Simulation summary

## Rh₂CuAl₅ (Pm, #6)
PBEsol results
energy of formation: -0.55 eV per atom

## TbCo₂B₂ (I4/mmm, #139)
HSE06 results
remark: not the ground state
calculated band gap: 0.00 eV

## CdGaAlSTeSe₂ (P1, #1)
PBEsol results
energy of formation: -0.63 eV per atom

## Ga5PSb4 (I-4)
HSE06 results
calculated smallest direct gap: 1.068 eV

## TlGa4AlP6 (P3m1)
PET-OMat-S (machine-learned potential) results
energy of formation: -0.32 eV per atom

## C₃Ge₂Si (P3m1, #156)
r2SCAN results
volume: 11.4 Å³ per atom

## YAgZnAl₂ (I4mm, #107), on the lattice of YCuZnAl2
MACE-MPA-0 (machine-learned potential) results
lowest optical phonon at the zone centre (negative if imaginary): 96.52 cm⁻¹

## ScInAlN₃ (P3m1, #156), -2.25% uniaxial strain along [1-100]
PET-MAD-S 1.6 (machine-learned potential) results
volume: 10.6 Å³ per atom

## La2AuAg3 (Pmm2), at 1 GPa
HSE06 results
lowest optical phonon at the zone centre (negative if imaginary): 51.27 cm⁻¹

## Ga₃B₂Sb₅ (Imm2, #44)
vdW-DF3-opt1 results
remark: doubtful: the gap is so narrow that the bands may be crossed or inverted
calculated band gap: 0.08 eV

## pyrite-type GeN₂
AM05 results
calculated smallest direct gap: 2.741 eV

## BaSiF₆ (R-3m, #166)
TM results
energy of formation: -3.66 eV per atom
observed: formation enthalpy = -2894 kJ/mol (298 K)

## Y₂PtCu (Amm2, #38)
BEEF-vdW results
energy of formation: -0.79 eV per atom

## Ta3Cu2 (I4/mmm)
EAM (force field) results
elastic constant C44: 66.96 GPa
Poisson's ratio (Hill average): 0.349
longitudinal speed of sound in a polycrystal: 3.607 km/s
transverse speed of sound in a polycrystal: 1.739 km/s
elastic Debye temperature: 232.0 K

## CoPd₅ (P-62m, #189)
PET-OMat-S (machine-learned potential) results
bulk modulus: 157 GPa

## B-Ta₂O₅ (C2/c, #15), at 6 GPa
r2SCAN results
static permittivity: 30.7
observed: Ta2O5 (amorphous) at ambient pressure: static permittivity = 23

## Zn5NiO6 (C2/m)
PBEsol results
energy of formation: -1.22 eV per atom

## MoW₃O₆ (R3, #146)
HSE06 results
shear modulus (Hill average): 199.1 GPa
Young's modulus (Hill average): 495.9 GPa
highest zone-centre vibration of the computed cell: 754.5 cm⁻¹
energy of mixing from Mo2O3 and W2O3 in the R-3c structure: -9.547 meV/atom
Poisson's ratio (Hill average): 0.245
longitudinal speed of sound in a polycrystal: 7.046 km/s

## Cu₂IrZn (P4/mmm, #123)
PBEsol results
density of states within about 0.2 eV of the Fermi level: 0.494 states/eV per atom
mean Fermi velocity: 4.961 10⁵ m/s

## Zn₆TeS₄Se (Cm, #8)
PBEsol results
hole mass (harmonic mean over directions): 0.371 m_e
shear modulus (Hill average): 30.93 GPa
Young's modulus (Hill average): 80.88 GPa
Poisson's ratio (Hill average): 0.308
longitudinal speed of sound in a polycrystal: 4.820 km/s

## YScSi₂ (Amm2, #38)
PBEsol results
density of states within about 0.2 eV of the Fermi level: 0.546 states/eV per atom
mean Fermi velocity: 4.117 10⁵ m/s

## La3TaO7 (Cmcm), on the lattice of Y3TaO7
r2SCAN results
lowest optical phonon at the zone centre (negative if imaginary): 59.23 cm⁻¹
mean electronic relative permittivity: 4.584
long-wavelength refractive index (mean over directions): 2.141

## CdIn2S4 (I4/m)
PBEsol results
energy of formation: -0.52 eV per atom

## PdIn (Pnma, #62)
PBEsol results
lowest optical phonon at the zone centre (negative if imaginary): 63.55 cm⁻¹